Computed values

compound, symmetry, system, method, remark, result
SrCuO₆I, P3̄1c, (0001)-plane biaxial strain: -3%, PBEsol, -, "energy relative to the unstrained cell 18.29 meV/atom; mean in-plane stress, positive in tension -7.180 GPa"
Ca₃SiO, Pnma, -1.5% [100] uniaxial strain, PBEsol, -, "energy relative to the unstrained cell 1.881 meV/atom; uniaxial stress, positive in tension -1.898 GPa"
Sc₃P₂Bi, P6₃/mmc, -4.5% [0001] uniaxial strain, PBEsol, -, "energy relative to the unstrained cell 13.15 meV/atom; uniaxial stress, positive in tension -4.327 GPa"
Zr3InN, Pm-3m, "-3% uniaxial strain along [001], other dimensions held", AM05, doubtful, energy relative to the unstrained cell 8.648 meV/atom
LaMoN₃ (lanthanum molybdenum nitride), P2₁/m, (001)-plane biaxial strain: -2%, GAM, -, "energy relative to the unstrained cell 8.008 meV/atom; mean in-plane stress, positive in tension -3.400 GPa"
Cd₃STe₂, Imm2, (001)-plane biaxial strain: -1%, Stillinger-Weber (force field), -, "energy relative to the unstrained cell 1.360 meV/atom; mean in-plane stress, positive in tension -0.712 GPa"
Ba₂SnGeO₆, P4/mmm, "+2.4% biaxial strain in (001), no Poisson relaxation", rigid-ion Morse (force field), -, "energy relative to the unstrained cell 15.87 meV/atom; mean in-plane stress, positive in tension 7.602 GPa"
Hg2Cd3S4Te, R3m, "+2.25% biaxial strain in the (10-10) plane, other dimensions held", PBEsol, -, "energy relative to the unstrained cell 9.171 meV/atom; mean in-plane stress, positive in tension 2.536 GPa"
Mg₂Hg₆S₅Se₃, P3m1, (112̄0)-plane biaxial strain: -1.2%, MACE-MPA-0+D3(BJ) (machine-learned potential), -, "energy relative to the unstrained cell 1.355 meV/atom; mean in-plane stress, positive in tension -0.668 GPa"
Ag₂Cu₂AlInGa₂Se₄Te₄, C2, "+2% biaxial strain in (100), no Poisson relaxation", PBEsol, -, "energy relative to the unstrained cell 7.720 meV/atom; mean in-plane stress, positive in tension 2.336 GPa"
LaY₂B₆ (lanthanum yttrium boride), R3̄m, "+3% biaxial strain in (0001), no Poisson relaxation", mBEEF, doubtful, energy relative to the unstrained cell 17.90 meV/atom
Nb₂Co₂SiGe, P4̄m2, +2.4% [001] uniaxial strain, r²SCAN, -, "energy relative to the unstrained cell 7.185 meV/atom; uniaxial stress, positive in tension 6.446 GPa"
β-TaNO, P21/c, +0.75% shear strain between [001] and [010], r²SCAN+rVV10, -, energy relative to the unstrained cell 0.221 meV/atom; shear stress 0.887 GPa
zinc orthovanadate (Zn₃V₂O₈), R3̄m, (0001)-plane biaxial strain: +1%, MACE-MPA-0 (machine-learned potential), -, "energy relative to the unstrained cell 1.272 meV/atom; mean in-plane stress, positive in tension 1.721 GPa"
beta-cristobalite silica, I4̄2d, shear strain of +6.75% between the [100] and [001] directions, Vashishta (force field), -, energy relative to the unstrained cell 4.078 meV/atom; shear stress 1.359 GPa
SrCaPd₂Al₄Si₂, C2, (100)-plane biaxial strain: -2.4%, r²SCAN, doubtful, energy relative to the unstrained cell 11.21 meV/atom
Nb-W-Mo compound NbW₂Mo₄, C2/m, -0.8% [001] uniaxial strain, r²SCAN, doubtful, energy relative to the unstrained cell 1.038 meV/atom
Sn₃Ge₁₂Pb, P3m1, "uniaxial [112̄0] strain of +1%, laterally clamped", r²SCAN, -, "energy relative to the unstrained cell 0.652 meV/atom; uniaxial stress, positive in tension 1.036 GPa"
Ti-Sn compound Ti₂Sn, P6₃/mmc, -3% [112̄0] uniaxial strain, HISS, -, "energy relative to the unstrained cell 10.25 meV/atom; uniaxial stress, positive in tension -5.801 GPa"
Ba2Li6In, P-3m1, -3% uniaxial strain along [0001], PET-OMat-S (machine-learned potential), -, "energy relative to the unstrained cell 1.478 meV/atom; uniaxial stress, positive in tension -0.523 GPa"
L12 PtNi3, Pm-3m, -1% biaxial strain in the (111) plane, MACE-MPA-0 (machine-learned potential), -, "energy relative to the unstrained cell 3.360 meV/atom; mean in-plane stress, positive in tension -4.515 GPa"
Cr-Co compound CrCo₂, Cmcm, (001)-plane biaxial strain: -1%, PET-OMat-S (machine-learned potential), -, "energy relative to the unstrained cell 3.049 meV/atom; mean in-plane stress, positive in tension -4.792 GPa"
WNi5Al4, P4/mmm, +3% biaxial strain in the (001) plane, HSE06, doubtful, energy relative to the unstrained cell 10.76 meV/atom
zinc germanate (Zn₂GeO₄), R3̄, -3% [0001] uniaxial strain, r²SCAN+D3(BJ), -, "energy relative to the unstrained cell 6.341 meV/atom; uniaxial stress, positive in tension -5.112 GPa"
Co-Cu compound CoCu₂, P3̄m1, (0001)-plane biaxial strain: +1.5%, PET-OMat-S (machine-learned potential), -, "energy relative to the unstrained cell 5.124 meV/atom; mean in-plane stress, positive in tension 4.631 GPa"
In₅AlP₅Sb, Pmm2, +1% [100] uniaxial strain, PBEsol, -, "energy relative to the unstrained cell 0.679 meV/atom; uniaxial stress, positive in tension 0.844 GPa"
MgAg₂SnSe₄ (magnesium silver tin selenide), I4̄2m, (110)-plane biaxial strain: -0.75%, PBEsol, -, "energy relative to the unstrained cell 0.692 meV/atom; mean in-plane stress, positive in tension -0.511 GPa"
W-Mo compound W₃Mo₄, Fmm2, +0.8% [001] uniaxial strain, MACE-MPA-0 (machine-learned potential), -, "energy relative to the unstrained cell 1.056 meV/atom; uniaxial stress, positive in tension 2.660 GPa"
TlI-type tin monosulfide, -, "+3% biaxial strain in (001), no Poisson relaxation", PBEsol, -, "energy relative to the unstrained cell 10.62 meV/atom; mean in-plane stress, positive in tension 2.292 GPa"
digallium pentatelluride (Ga₂Te₅), Cmc2₁, -0.8% [100] uniaxial strain, r²SCAN+D3(BJ), -, "energy relative to the unstrained cell 0.455 meV/atom; uniaxial stress, positive in tension -0.500 GPa"
Cu4P3S4, P-1, "-2.4% biaxial strain in the (001) plane, other dimensions held", r²SCAN, doubtful, energy relative to the unstrained cell 9.663 meV/atom
Ag2HgSiS3Te, Cm, +2% biaxial strain in the (010) plane, PET-OMAD-S (machine-learned potential), -, "energy relative to the unstrained cell 5.048 meV/atom; mean in-plane stress, positive in tension 1.735 GPa"